First-principles data

Compound, Case, Method, Remark, Average ion-clamped dielectric constant ε_∞
Ti-doped monoclinic Hf0.5Zr0.5O2 (P21/c) with 25% of cation sites substituted, "zero pressure, one Hf12Zr12Ti8O64 SQS", r²SCAN, not checked against measurements, 5.14
polar orthorhombic (Pca21) ZrO2 with Sn on 18.8% of the cation sites, "stress-free, one quasi-random Zr26Sn6O64 cell", r²SCAN, not checked against measurements, 4.89
Dy-doped polar orthorhombic HfO2 (Pca2₁) with Dy on 12.5% of cation sites and charge-compensating vacancies on 3.12% of O sites, "zero pressure, one Hf28Dy4O62 SQS", LDA, not checked against measurements, 5.02
tetragonal (P42/nmc) phase of HfO2 with cation-site Sc on 3.12% of cation sites and anion-site H on 1.56% of anion sites, "zero pressure, one Hf31ScO63H SQS", LDA, not checked against measurements, 5.24
polar orthorhombic (Pca21) Hf0.5Zr0.5O2 with Mg on 6.25% of the cation sites and compensating vacancies on 3.12% of the O sites, "stress-free, one quasi-random Hf15Zr15Mg2O62 cell", HSE06, not checked against measurements, 4.42
"P42/nmc tetragonal Hf0.25Zr0.75O2, Sr on 3.12% of cation sites, compensating O vacancies on 1.56% of O sites", "zero pressure, one Zr24Hf7SrO63 SQS", r2SCAN+rVV10, "not checked against measurements; the tetragonal cell is distorted, and is tetragonal only on average", 4.97
monoclinic (P21/c) Hf0.5Zr0.5O2 with S on 3.12% of the anion sites, "zero pressure, one Hf16Zr16O62S2 SQS", r2SCAN+rVV10, not checked against measurements, 4.99
Al/Ta co-doped tetragonal ZrO2 (P42/nmc) with 6.25% Al and 6.25% Ta on the cation sites, "film constrained in plane to the (001) net of the polar phase, biaxially strained by +2%, own lowest-energy orientation, alloy modeled by one Zr28Al2Ta2O64 SQS", r²SCAN, "not checked against measurements; the tetragonal cell is distorted, and is tetragonal only on average", 4.84